DFT results

r2SCAN+U gives Cu2InRuO6 (space group C2/c) a number of electrons in occupied 3d states per Cu atom of 9.2, a Cu 3d-band center vs. VBM (occupied states) of -3.78 eV, a number of electrons in occupied 5s states per In atom of 0.5, an In 5s-band center vs. VBM (occupied states) of -5.71 eV, a number of electrons in occupied 5p states per In atom of 0.7 and an In 5p-band center vs. VBM (occupied states) of -4.40 eV. r2SCAN meta-GGA predicts that Zr$_5$Ru$_6$In (space group Immm) has a number of electrons in occupied 4d states per Zr atom of 2.9, an occupied Zr 4d band center relative to the Fermi level of -2.70 eV, a number of electrons in occupied 4d states per Ru atom of 7.4, an occupied Ru 4d band center relative to the Fermi level of -2.38 eV, a number of electrons in occupied 5s states per In atom of 1.1 and an occupied In 5s band center relative to the Fermi level of -6.60 eV. r2SCAN meta-GGA gives Y4Mg5Ni2 (space group P2/m) a number of electrons in occupied 4d states per Y atom of 2.5, an occupied Y 4d band center relative to the Fermi level of -1.59 eV, a number of electrons in occupied 3d states per Ni atom of 8.9 and an occupied Ni 3d band center relative to the Fermi level of -1.97 eV. r2SCAN meta-GGA gives Sr2MnN3 (space group P-1) a number of electrons in occupied 3d states per Mn atom of 5.1, a Mn 3d-band center vs. VBM (occupied states) of -4.00 eV, a number of electrons in occupied 2p states per N atom of 4.4 and a N 2p-band center vs. VBM (occupied states) of -3.36 eV. r2SCAN meta-GGA gives Au$_8$Ga$_2$Sn (space group C2/m) a number of electrons in occupied 5s states per Sn atom of 1.7, an occupied Sn 5s band center relative to the Fermi level of -7.36 eV, a number of electrons in occupied 5p states per Sn atom of 2.7 and an occupied Sn 5p band center relative to the Fermi level of -3.86 eV. r2SCAN meta-GGA predicts that YFe$_2$Si$_2$ (space group I4/mmm) has a number of electrons in occupied 4d states per Y atom of 2.3, an occupied Y 4d band center relative to the Fermi level of -2.84 eV, a number of electrons in occupied 3d states per Fe atom of 6.8, an occupied Fe 3d band center relative to the Fermi level of -2.76 eV, a number of electrons in occupied 3p states per Si atom of 3.2 and an occupied Si 3p band center relative to the Fermi level of -3.46 eV. r2SCAN+U predicts that Na$_3$MnSiO$_4$(CO$_3$) (space group P2$_1$/m) has a number of electrons in occupied 2p states per O atom of 5.0 and an O 2p-band center vs. VBM (occupied states) of -3.20 eV. r2SCAN meta-GGA predicts that La$_6$IrGa$_2$ (space group Amm2) has a number of electrons in occupied 5d states per La atom of 2.2, an occupied La 5d band center relative to the Fermi level of -1.44 eV, a number of electrons in occupied 4f states per La atom of 0.1, an occupied La 4f band center relative to the Fermi level of -1.16 eV, a number of electrons in occupied 5d states per Ir atom of 7.9 and an occupied Ir 5d band center relative to the Fermi level of -2.62 eV.